DFT results

crystal & space group & case & method & remark & result \\
\hline
NbWSi$_{4}$ & No. 12 & -2% biaxial strain in the (001) plane & DFT (r2SCAN) & - & D(E) averaged from about 0.2 eV below to about 0.2 eV above E$_{F}$ 0.253 states/eV per atom; E$_{strain}$ 16.41 meV atom⁻¹; average in-plane stress (tensile positive) -9.434 GPa \\
Zr$_{2}$Ta$_{3}$ & No. 166 & - & revPBE & - & D(E) averaged from about 0.2 eV below to about 0.2 eV above E$_{F}$ 1.629 states/eV per atom \\
SrTi2HfO6 & P4/mmm & - & TPSS & - & D(E) averaged from about 0.2 eV below to about 0.2 eV above E$_{F}$ 0.451 states/eV per atom \\
TaC & No. 156 & - & DFT-PBE & - & D(E) averaged from about 0.2 eV below to about 0.2 eV above E$_{F}$ 0.477 states/eV per atom \\
YAg$_{2}$P$_{2}$ & No. 139 & on the lattice of YNi2P2 & DFT-PBE & - & D(E) averaged from about 0.2 eV below to about 0.2 eV above E$_{F}$ 0.349 states/eV per atom \\
D023-ZrGa$_{3}$ & - & - & DFT (LDA) & - & D(E) averaged from about 0.2 eV below to about 0.2 eV above E$_{F}$ 0.224 states/eV per atom \\
PtZn & P63/mmc & on the lattice of PtSn & DFT-PBE & doubtful & D(E) averaged from about 0.2 eV below to about 0.2 eV above E$_{F}$ 0.345 states/eV per atom \\
B$_{4}$N$_{3}$Sb & No. 25 & - & DFT-PBEsol & - & D(E) averaged from about 0.2 eV below to about 0.2 eV above E$_{F}$ 0.131 states/eV per atom \\
TaGa$_{3}$ & No. 139 & at 9 GPa & DFT-PBEsol & - & D(E) averaged from about 0.2 eV below to about 0.2 eV above E$_{F}$ 0.164 states/eV per atom \\
VO$_{2}$Br & No. 123 & on the lattice of TaO2Br & DFT-PBE & - & D(E) averaged from about 0.2 eV below to about 0.2 eV above E$_{F}$ 0.336 states/eV per atom; Fermi velocity averaged over the Fermi surface 2.555 10⁵ m/s; highest spin moment of any atom 0.084 μB \\
gamma′-TaCo$_{3}$ & - & -1.5% biaxial strain in the (110) plane & DFT-PBEsol & - & D(E) averaged from about 0.2 eV below to about 0.2 eV above E$_{F}$ 0.940 states/eV per atom; Fermi velocity averaged over the Fermi surface 2.642 10⁵ m/s; E$_{strain}$ 9.727 meV atom⁻¹; average in-plane stress (tensile positive) -8.847 GPa \\
NbWO$_{4}$ & No. 65 & - & PW91 & - & D(E) averaged from about 0.2 eV below to about 0.2 eV above E$_{F}$ 0.517 states/eV per atom \\
alpha-NiS & No. 194 & - & DFT (r2SCAN) & - & D(E) averaged from about 0.2 eV below to about 0.2 eV above E$_{F}$ 0.595 states/eV per atom \\
CoCu & No. 187 & +0.75% biaxial strain in the (10-10) plane & DFT-PBEsol & - & D(E) averaged from about 0.2 eV below to about 0.2 eV above E$_{F}$ 1.029 states/eV per atom; Fermi velocity averaged over the Fermi surface 3.115 10⁵ m/s; spin polarization P close to the Fermi level -65.61 %; highest spin moment of any atom 1.575 μB; E$_{strain}$ 0.881 meV atom⁻¹; average in-plane stress (tensile positive) 2.351 GPa \\
CuGe$_{3}$Te$_{4}$ & No. 65 & - & DFT-PBE & - & D(E) averaged from about 0.2 eV below to about 0.2 eV above E$_{F}$ 0.437 states/eV per atom \\
Mn2NiAgSb2 & R3m & - & RPBE & - & D(E) averaged from about 0.2 eV below to about 0.2 eV above E$_{F}$ 0.296 states/eV per atom; spin polarization P close to the Fermi level 20.73 %; highest spin moment of any atom 4.031 μB \\
Fe$_{2}$CoPd & No. 123 & - & DFT (LDA) & - & D(E) averaged from about 0.2 eV below to about 0.2 eV above E$_{F}$ 0.771 states/eV per atom; Fermi velocity averaged over the Fermi surface 3.223 10⁵ m/s; spin polarization P close to the Fermi level -61.04 %; highest spin moment of any atom 2.814 μB \\
Pb₂HfRuO₆ & Fm3̄m, #225 & - & DFT-PBEsol & - & D(E) averaged from about 0.2 eV below to about 0.2 eV above E$_{F}$ 0.303 states/eV per atom; spin polarization P close to the Fermi level -76.87 %; highest spin moment of any atom 1.357 μB \\
In$_{2}$BSb$_{3}$ & No. 164 & +2% biaxial strain in the (11-20) plane, other dimensions held & DFT (r2SCAN) & - & D(E) averaged from about 0.2 eV below to about 0.2 eV above E$_{F}$ 0.418 states/eV per atom; average in-plane stress (tensile positive) 1.734 GPa \\
MoReSTe$_{3}$ & No. 156 & - & revPBE & - & D(E) averaged from about 0.2 eV below to about 0.2 eV above E$_{F}$ 0.524 states/eV per atom \\
rock-salt HfC & - & - & RPBE & - & D(E) averaged from about 0.2 eV below to about 0.2 eV above E$_{F}$ 0.138 states/eV per atom \\
BiVS$_{4}$ & No. 187 & - & DFT (LDA) & - & D(E) averaged from about 0.2 eV below to about 0.2 eV above E$_{F}$ 0.772 states/eV per atom; spin polarization P close to the Fermi level -28.31 %; highest spin moment of any atom 0.614 μB \\
PtRuNi$_{2}$Si$_{4}$ & No. 6 & -0.8% biaxial strain in the (001) plane & DFT (r2SCAN) & - & D(E) averaged from about 0.2 eV below to about 0.2 eV above E$_{F}$ 0.262 states/eV per atom; E$_{strain}$ 1.708 meV atom⁻¹; average in-plane stress (tensile positive) -2.562 GPa \\
ordered W$_{0.5}$Mo$_{0.5}$ & No. 65 & - & rVV10 & - & D(E) averaged from about 0.2 eV below to about 0.2 eV above E$_{F}$ 0.537 states/eV per atom; Fermi velocity averaged over the Fermi surface 7.429 10⁵ m/s \\
BaGa$_{2}$ & No. 129 & - & DFT-PBEsol & - & D(E) averaged from about 0.2 eV below to about 0.2 eV above E$_{F}$ 0.285 states/eV per atom; G$_{H}$ 20.37 GPa; Hill-averaged Young's modulus 49.90 GPa; second-order elastic constant C$_{11}$ 65.12 GPa; second-order elastic constant C$_{12}$ 15.86 GPa; second-order elastic constant C$_{13}$ 19.87 GPa \\
Ag$_{3}$Cu$_{3}$In$_{2}$ & No. 25 & +1% uniaxial strain along [100] & DFT-PBEsol & - & D(E) averaged from about 0.2 eV below to about 0.2 eV above E$_{F}$ 0.286 states/eV per atom; E$_{strain}$ 0.104 meV atom⁻¹; applied uniaxial stress (σ > 0 for tension) 0.187 GPa \\
LiZn3B & P6/mmm & at 12 GPa & PW91 & doubtful & D(E) averaged from about 0.2 eV below to about 0.2 eV above E$_{F}$ 0.222 states/eV per atom \\
CuPdSn & I4/mmm & - & DFT-PBE & - & D(E) averaged from about 0.2 eV below to about 0.2 eV above E$_{F}$ 0.374 states/eV per atom; intraband plasma frequency ω$_{p}$ (isotropic average) 6.303 eV; intraband plasma frequency ω$_{p}$ (E ∥ ab) 6.889 eV; ħω_p,c 4.923 eV; ρ × λ (directional average) 11.09 10⁻¹⁶ Ω m²; in-plane ρ$_{0}$ × λ (⊥ c) 9.459 10⁻¹⁶ Ω m² \\
ZrTi$_{2}$PtSi$_{4}$ & No. 6 & -0.5% biaxial strain in the (001) plane & DFT-PBEsol & - & D(E) averaged from about 0.2 eV below to about 0.2 eV above E$_{F}$ 0.567 states/eV per atom; E$_{strain}$ 0.319 meV atom⁻¹; average in-plane stress (tensile positive) -0.822 GPa \\
Cu2CdSiO4 & P-3m1 & - & DFT-PBEsol & - & D(E) averaged from about 0.2 eV below to about 0.2 eV above E$_{F}$ 0.416 states/eV per atom \\
Pt$_{2}$Co$_{2}$SiTi$_{3}$ & No. 6 & - & DFT-PBEsol & - & D(E) averaged from about 0.2 eV below to about 0.2 eV above E$_{F}$ 0.587 states/eV per atom \\
ZrClF & P63/mmc & - & DFT-PBEsol & - & D(E) averaged from about 0.2 eV below to about 0.2 eV above E$_{F}$ 1.004 states/eV per atom \\